{"compound": "BaNi3", "space_group": "P63/mmc", "method": "r2SCAN", "Vzz(Ba) [×10²¹ V/m²]": -15.9, "barium electric field gradient (EFG) asymmetry parameter": 0.00, "absolute value of eQV_zz/h at the barium nucleus [MHz]": 90.8, "highest Ba NQR frequency [MHz]": 45.4}
{"compound": "C28H16N10NiS4", "space_group": "I-4", "method": "HSE06", "calculated energy gap [eV]": 2.23}
{"compound": "La8CoRuIr2", "space_group": "P2/m", "method": "r2SCAN", "Vzz(Co) [×10²¹ V/m²]": -2.95, "cobalt electric field gradient (EFG) asymmetry parameter": 0.97, "absolute value of eQV_zz/h at the cobalt nucleus [MHz]": 30.0, "highest Co NQR frequency [MHz]": 5.78, "Vzz(Ru) [×10²¹ V/m²]": 5.27, "ruthenium electric field gradient (EFG) asymmetry parameter": 0.25}
{"compound": "MnRhIrPt", "space_group": "Pmmm", "method": "r2SCAN", "mean Bader atomic volume of manganese [Å^3]": 9.3, "mean Bader atomic volume of rhodium [Å^3]": 14.2, "mean Bader atomic volume of iridium [Å^3]": 16.5, "mean Bader atomic volume of platinum [Å^3]": 16.6}
{"compound": "C15H9ClN4O", "space_group": "P-1", "method": "r²SCAN+rVV10 shifted to the HSE06 gap", "index of refraction at 25° to the b-axis for a wavelength of 589 nm": 1.51, "refractive index at 589 nm for light polarized at 24° to a": 2.09, "n at 589 nm along the indicatrix axis 42° from the crystallographic c axis": 2.80}
{"compound": "YAgO", "space_group": "Cmce", "method": "r2SCAN", "g(EF) [per eV per atom]": 0.35}
{"compound": "Ba6N3Te", "space_group": "P21/m", "method": "r²SCAN+rVV10", "total spin moment M_spin with spin–orbit coupling (SOC) [μB per formula unit]": 0.32}
{"compound": "Mg5Ga2Sn2", "space_group": "Cmce", "method": "r2SCAN", "(ρλ)_max (worst transport axis) [×10⁻¹⁶ Ω m²]": 29.8}